DFT results

BaPd2Bi3 [R-3m, no. 166], neutral point defect Bi_i, relative to the pure elements, supercell of 24 atoms
functional: DFT-LDA
remark: doubtful: it includes the strain energy of another functional's geometry
formation energy: -0.08 eV

Mg2TiPd9 [P4/mmm, no. 123], neutral point defect Pd_Mg, relative to the pure elements, supercell of 48 atoms
functional: r2SCAN+D3(BJ)
formation energy: 1.70 eV

BaLa3Ag4 [P4/mmm, no. 123], neutral point defect La_Ba, relative to the pure elements, supercell of 32 atoms
functional: HSE06 hybrid DFT
remark: doubtful: it includes the strain energy of another functional's geometry
formation energy: -0.45 eV

HfTi2GeO8 [Pm, no. 6], neutral point defect Ge_i, relative to the pure elements, supercell of 24 atoms
functional: PET-OMat-S (machine-learned potential)
formation energy: 1.58 eV

TiV2NiSi2 [R-3m, no. 166], neutral point defect Va_Ni, relative to the pure elements, supercell of 24 atoms
functional: r2SCAN meta-GGA
formation energy: 0.52 eV

Sc3In3Ga2N8 [Cm, no. 8], neutral point defect Ga_In (site 3 of 3), relative to the pure elements, supercell of 48 atoms
functional: DFT-LDA
remark: doubtful: it includes the strain energy of another functional's geometry
formation energy: -0.54 eV

TiPt4S10 [P-3m1], neutral S vacancy (site 4 of 5), 45-atom cell, from the pure elements
functional: r2SCAN+rVV10
formation energy: 2.12 eV

Cu3AsS4 [P-43m, no. 215], neutral point defect Cl_i, relative to the pure elements, supercell of 32 atoms
functional: BEEF-vdW
remark: doubtful: it includes the strain energy of another functional's geometry
formation energy: 1.79 eV

In3Ga3P4As2 [Pmm2, no. 25], neutral point defect P_As (next to 4 In), relative to the pure elements, supercell of 24 atoms
functional: r2SCAN+D3(BJ)
formation energy: -0.08 eV

Sc6Sb2As3Te [C2/m, no. 12], neutral point defect Sc_i, relative to the pure elements, supercell of 36 atoms
functional: r2SCAN meta-GGA
formation energy: 3.28 eV

La2Ru3Co [R-3m, no. 166], neutral point defect La_Co, relative to the pure elements, supercell of 24 atoms
functional: r2SCAN meta-GGA
remark: doubtful: it includes the strain energy of another functional's geometry
formation energy: 2.06 eV

VSiSb [P4/nmm, no. 129], neutral point defect N_i, relative to the pure elements, supercell of 24 atoms
functional: rSCAN
remark: doubtful: it includes the strain energy of another functional's geometry
formation energy: 1.77 eV

CdZnIn4O8 [C2/m, no. 12], neutral point defect Va_O (next to 3 In and 1 Zn), relative to the pure elements, supercell of 28 atoms
functional: r2SCAN+rVV10
formation energy: 3.94 eV

Mo3VS5Se3 [P3m1, no. 156], neutral point defect Va_Mo (site 1 of 3), relative to the pure elements, supercell of 36 atoms
functional: HSE06+D3(BJ)
remark: doubtful: it includes the strain energy of another functional's geometry
formation energy: 6.97 eV

ZnSe [R3m], neutral Se vacancy (site 4 of 4), 32-atom cell, Se-rich
functional: DFT (PBEsol)
formation energy: 3.53 eV

ZrCo4Au [F-43m], neutral Au vacancy, 24-atom cell, from the pure elements
functional: WC
remark: doubtful: it includes the strain energy of another functional's geometry
formation energy: 2.95 eV

CsFeMo2O8 [P-3, no. 147], neutral point defect Fe_Mo, relative to the pure elements, supercell of 36 atoms
functional: DFT (PBEsol)
remark: not the ground state
formation energy: 4.83 eV

Sr2Au2Ge3 [P2_1/m, no. 11], neutral point defect Va_Ge (3-fold site), relative to the pure elements, supercell of 28 atoms
functional: HSE06 hybrid DFT
remark: doubtful: it includes the strain energy of another functional's geometry
formation energy: 1.03 eV

ScRh2PtB [P4/mmm], neutral Rh-on-Pt antisite, 30-atom cell, from the pure elements
functional: r2SCAN meta-GGA
formation energy: 0.15 eV

Sc3Pd2Zn7 [C2/m, no. 12], neutral point defect Va_Sc (15-fold site), relative to the pure elements, supercell of 36 atoms
functional: SOGGA
remark: doubtful: it includes the strain energy of another functional's geometry
formation energy: 1.94 eV

Zr3CuAl3Si2 [P31m], neutral Si-on-Al antisite, 54-atom cell, from the pure elements
functional: r2SCAN meta-GGA
formation energy: 0.69 eV

Au6CuInSn8 [P-3m1, no. 164], neutral point defect Au_i, relative to the pure elements, supercell of 48 atoms
functional: DFT (PBEsol)
formation energy: -0.57 eV

Ba4Au5Ge3 [Cm, no. 8], neutral point defect Va_Ba (next to 6 Au, 1 Ba and 6 Ge), relative to the pure elements, supercell of 36 atoms
functional: r2SCAN meta-GGA
formation energy: 3.07 eV

CrTi2ZrN4 [P4/mmm], neutral Zr vacancy, 32-atom cell, from the pure elements
functional: MACE-MPA-0 (machine-learned potential)
formation energy: 3.75 eV

Mg2CdZnTe4 [Cm, no. 8], neutral point defect Cd_Zn, relative to the pure elements, supercell of 32 atoms
functional: LAK
remark: doubtful: it includes the strain energy of another functional's geometry
formation energy: 0.11 eV

Rb2PdF3Br [Amm2, no. 38], neutral point defect Va_Rb, relative to the pure elements, supercell of 28 atoms
functional: SevenNet-l3i5 (machine-learned potential)
formation energy: 3.46 eV

Zr2TiSe6 [P-3m1, no. 164], neutral point defect Va_Se (site 3 of 3), relative to the pure elements, supercell of 36 atoms
functional: HSE06+D3(BJ)
remark: doubtful: it includes the strain energy of another functional's geometry
formation energy: 4.23 eV

GaAl5PAs5 [Pmm2, no. 25], neutral point defect Al_As (site 2 of 5), relative to the pure elements, supercell of 24 atoms
functional: DFT-LDA
remark: doubtful: it includes the strain energy of another functional's geometry
formation energy: 2.94 eV

ScV4Al8 [I4/mmm, no. 139], neutral point defect Va_Al (12-fold site), relative to the pure elements, supercell of 26 atoms
functional: PET-OMat-S (machine-learned potential)
formation energy: 2.68 eV

Nb3AlC [Cmcm, no. 63], neutral point defect Va_Nb (15-fold site), relative to the pure elements, supercell of 30 atoms
functional: HSE06 hybrid DFT
remark: doubtful: it includes the strain energy of another functional's geometry
formation energy: 4.23 eV

BeH2 [I-42d, no. 122], neutral point defect F_i, relative to the pure elements, supercell of 48 atoms
functional: HSE06 hybrid DFT
remark: doubtful: it includes the strain energy of another functional's geometry
formation energy: -1.80 eV

BaMg3La2 [P4/mmm, no. 123], neutral point defect Va_La, relative to the pure elements, supercell of 24 atoms
functional: DFT (PBEsol)
formation energy: 1.59 eV